First-principles data

Q: What does rev-vdW-DF2 give for a bilayer of α-In2Se3-type In2S3 (fourfold side down) in AbBcA AcCbA stacking (sites lettered from the bottom, anions in capitals) (remark: not checked against measurements; rough, as the gap is nearly or fully closed; a layer's own planes slip at some shifts, so it may keep its form only by symmetry; sensitive to the choice of valence shells)?
A: The energy relative to AbBcA BaAcB stacking is 93.05 meV per unit cell and the distance from the top atomic plane of the lower layer to the bottom atomic plane of the upper layer is 3.692 Å.